Computed values

Q: What does MACE-MPA-0 (machine-learned potential) give for AlNiPtRu (F-43m)?
A: The formation energy is -0.2 eV per atom.

Task: estimate the PET-OMat-S (machine-learned potential) result for Cd6BeS7 (R3m).
Answer: formation energy -0.6 eV per atom

Task: estimate the PET-OMat-S (machine-learned potential) result for InB3N4 (Cm).
Answer: formation energy -0.6 eV per atom

Q: What does HSE give for Ca2Cs2PAs (P4mm) (remark: doubtful: it includes the strain energy of another functional's geometry)?
A: The formation energy is -0.9 eV per atom.

Q: What does SevenNet-l3i5 (machine-learned potential) give for NiCoB2 (Pmc21)?
A: The formation energy is -0.3 eV per atom.

Task: estimate the r²SCAN+D3(BJ)-ATM+SOC result for Ba3SiAlSn2 (Imm2).
Answer: formation energy -0.6 eV per atom

Q: What does WC give for TiZr4C4 (I4/m) (remark: doubtful: it includes the strain energy of another functional's geometry)?
A: The formation energy is -0.9 eV per atom.

Task: estimate the HSE result for In4Ti5Si (P4/mmm) (remark: doubtful: it includes the strain energy of another functional's geometry).
Answer: formation energy -0.3 eV per atom